formula	system	theory	remark	result
4H-SiC:Ge (P63mc, [Ge] = 1.3×10²¹ cm⁻³, 2.78% of C sites)	neutral dopants periodically arranged on quasi-cubic sites (4 Si neighbors, symmetry 3m), undoped lattice constants from r2SCAN, SOC omitted	HSE06 on r2SCAN geometries	not checked against measurements; another form is close in energy, and other methods may prefer it	ΔE_CBM (doped minus undoped, host cores aligned) 0.012 eV; spectral weight retained by the conduction band edge 97 %; Ge character of the CBM 1.7 %
4H-SiC (P63mc) with B on 2.78% of the C sites (1.3×10²¹ cm⁻³)	periodic array of neutral dopants, site beside 4 Si (quasi-cubic), at the undoped r2SCAN lattice, site symmetry 3m, no spin-orbit coupling	r2SCAN meta-GGA	not checked against measurements; another form is close in energy, and other methods may prefer it; its carriers are neither clearly free nor bound	ΔE_CBM (doped minus undoped, host cores aligned) 0.086 eV; spectral weight retained by the conduction band edge 99 %; B character of the CBM 0.8 %; conduction-band-edge spin splitting ΔEc (minority − majority) 0.007 eV
beta-Ga2O3 (C2/m) containing 1.6×10²¹ iodine atoms per cubic centimeter in place of 2.78% of its oxygen atoms	periodic array of neutral dopants, site beside 3 Ga (1 of them tetrahedral), at the undoped r2SCAN lattice, no spin-orbit coupling	TASK on r2SCAN geometries	not checked against measurements; forms that distort the whole host were lower	ΔE_CBM (doped minus undoped, host cores aligned) -0.031 eV; spectral weight retained by the conduction band edge 92 %; I character of the CBM 1.4 %
cubic SiC (3C, F-43m) doped with 4.5×10²⁰ cm⁻³ Bi (0.926% of the C sites)	periodic dopants in the neutral charge state, lattice vectors of the r2SCAN-relaxed undoped host, spin-orbit effects omitted	TASK on r2SCAN geometries	not checked against measurements	ΔE_CBM (doped minus undoped, host cores aligned) -0.069 eV; spectral weight retained by the conduction band edge 97 %; Bi character of the CBM 1.4 %
3C-SiC (F-43m) with Ga on 3.7% of the C sites (1.8×10²¹ cm⁻³)	periodic array of neutral dopants, at the undoped r2SCAN lattice, no spin-orbit coupling	TASK on r2SCAN geometries	not checked against measurements	ΔE_CBM (doped minus undoped, host cores aligned) 0.038 eV; spectral weight retained by the conduction band edge 95 %; Ga character of the CBM 4.3 %; conduction-band-edge spin splitting ΔEc (minority − majority) 0.019 eV
2H-MoTe2:P (P63/mmc, 6.25% Te-site substitution, [P] = 1.6×10²¹ cm⁻³)	layered bulk, periodic dopants (q = 0), undoped r2SCAN+rVV10 cell, w/o SOC	LAK on r2SCAN+rVV10 geometries	not checked against measurements; its carriers are neither clearly free nor bound	ΔE_CBM (doped minus undoped, host cores aligned) 0.088 eV; spectral weight retained by the conduction band edge 90 %; P character of the CBM 0.9 %